Calculated properties

PET-OMat-S (machine-learned potential) predicts that the (110) surface of Co2CrSi (space group Fm-3m) (8.0 Å film) has a surface energy σ of 2.06 J m-2.
DFT-PBE gives the (11-20) facet of Ge3PbSi2 (space group P3m1) (4.1 Å slab) a work function φ of 4.49 eV.
PBE+D3(BJ) predicts that the neutral point defect v_{W} in MoSSe3W (space group P3m1) ((0001) biaxial strain ε = -2%, 24-atom cell, relative to the pure elements) has a defect formation enthalpy ΔHf of 5.32 eV.
DFT (LDA) predicts that Al substituting for Sn in ZrSnO4 (space group Cmmm) (1 in 4) has a lattice constant a of 6.710 angstrom, a lattice parameter b of 6.751 angstrom, a c of 3.159 angstrom, an average bond length at the dopant site (6 nearest neighbors) of 1.946 angstrom and a relative change in volume per atom of -2.752 %.